- Sr₆Se₅ (C2/m): r2SCAN+rVV10 E_f -2.1 eV/atom
- K3NbO2S2 (Fmm2): r2SCAN+rVV10 E_f -1.9 eV/atom
- ordered K₀.₅Na₀.₅VO₃ (C2/c): r2SCAN E_f -2.5 eV/atom
- Tl2GeF7 (P1): r2SCAN E_f -2.3 eV/atom
- C₂₄H₂₄Cl₆Sb (P-1): r2SCAN+rVV10 E_f -0.2 eV/atom
- BiHgF₅ (C2/c): r2SCAN E_f -2.1 eV/atom
- TaRh₆Pt₂ (C2/m): r2SCAN E_f -0.3 eV/atom
- RbZnScCl₆ (P-31c): r2SCAN+rVV10 E_f -2.1 eV/atom
- Sc₄RhPt₂Ag (R-3m): r2SCAN E_f -1.0 eV/atom
- BiCrO₄Cl (C2/m): r2SCAN E_f -1.6 eV/atom
- C10H11BrN3O3Re (P-1): r2SCAN+rVV10 E_f -0.3 eV/atom
- Sr2ZnBi2 (Cmc21): r2SCAN+rVV10 E_f -0.8 eV/atom
- C4H8F4O2Te (C2/c): r2SCAN+rVV10 E_f -0.9 eV/atom
- Na₂TiV₂O₆ (C2/m): r2SCAN+U E_f -2.6 eV/atom
- Nb₆FeRu (I4/mmm): r2SCAN E_f -0.1 eV/atom
- Hf₃Au₄ (I4/mmm): r2SCAN E_f -0.6 eV/atom
- La₆N₅F (C2/m): r2SCAN E_f -1.8 eV/atom
- PtSnTe (P2₁3): r2SCAN E_f -0.6 eV/atom
- Ba₂AmTaO₆ (R-3): r2SCAN E_f -3.3 eV/atom
- Nb2WMo (F-43m): r2SCAN E_f -0.1 eV/atom
- TaMoNi₁₄ (P4/mmm): r2SCAN E_f -0.1 eV/atom
- LaPd4In8 (I4/mmm): r2SCAN E_f -0.5 eV/atom
- TbYbS3 (Cmcm): r2SCAN E_f -2.2 eV/atom
- Sr₄PbPt₄O₁₁ (P-1): r2SCAN E_f -1.8 eV/atom
- cubic ZnIn₂S₄ (Fd-3m): r2SCAN E_f -0.8 eV/atom
- triclinic KGdMo₂O₈: r2SCAN E_f -2.6 eV/atom
- Na2CuHgBr6 (P1): r2SCAN+rVV10 E_f -1.0 eV/atom
- Rb₂AsCl₃F₂ (P-1): r2SCAN+rVV10 E_f -2.1 eV/atom
- LaInSn6 (P4/mmm): r2SCAN E_f -0.2 eV/atom
- SrAgPuS3 (Cmcm): r2SCAN E_f -1.7 eV/atom
- Gd(SeO₃)F (P-1): r2SCAN E_f -2.5 eV/atom
- Sc₂Pt (Pnma): r2SCAN E_f -1.0 eV/atom